DFT results

HSE06 predicts that Hg replacing Ge in argutite (germanium(IV) oxide) (charge -1, spin 1/2, about D2h symmetry, nucleus: Hg with 6 O at 2.09 to 2.15 Å, part of the defect and with the most spin) (remark: the isotropic part lacks core polarization) has an isotropic ¹⁹⁹Hg hyperfine coupling a of -1497 MHz and an axial ¹⁹⁹Hg hyperfine coupling b (A∥ = a + 2b) of -185 MHz.

r²SCAN on HSE06 geometries predicts that Hg replacing Ga in zinc-blende gallium monophosphide (charge 0, spin 1/2, about Cs symmetry, nucleus: Hg with 4 P at 2.47 to 2.54 Å, part of the defect, 2.54 Å from the atom with the most spin) (remark: probably depends on the cell's size; sensitive to the k-mesh; the isotropic part lacks core polarization) has an isotropic ¹⁹⁹Hg hyperfine coupling a of -255 MHz and an axial ¹⁹⁹Hg hyperfine coupling b (A∥ = a + 2b) of 50.5 MHz.